DFT results

Q: What does MACE-MPA-0 (machine-learned potential) give for Ga2Co4Nb4SbAs [I-4, tetragonal]?
A: The transverse speed of sound in a polycrystal is 3.057 km/s and the elastic Debye temperature is 402.1 K.

Task: estimate the SevenNet-l3i5 (machine-learned potential) result for the barium tantalum niobium oxide BaTaNb3O6 [I4/mmm, tetragonal].
Answer: transverse speed of sound in a polycrystal 3.220 km/s and elastic Debye temperature 448.9 K